{"formula": "(110)-oriented silicon with hydrogen surface termination outside the reaction site", "case": "band of the antisymmetric stretch of H bonded to two Si (one mode per cell) at the reacting site after the step SiH2Cl* → SiH* + HCl(g) (at two bonded surface atoms (Si-SiH2Cl and Si-H)), cell area 1.3 nm²", "xc": "DFT (PBEsol)", "remark": "not checked against measurements; the product may have lower forms; rough, from few k-points", "IR band intensity per simulation cell (sum over both field directions parallel to the surface) [km/mol]": 2200}